C [Fd-3m], Be on C's site next to a vacancy of C, charge -3, spin 1/2, about Cs symmetry, nucleus: Be with 3 C at 1.78 to 1.82 Å, part of the defect, 2.2 Å from the atom with the most spin
functional: DD-PBE0 on HSE06 geometries
isotropic ⁹Be HFCC a_iso: 6.47 MHz
axial hyperfine constant (A∥ − a_iso)/2 of the ⁹Be nucleus: 0.56 MHz
quadrupole interaction constant eQV_zz/h for ⁹Be: 0.39 MHz
spin density integrated over the atom's Voronoi cell: -0.002 electrons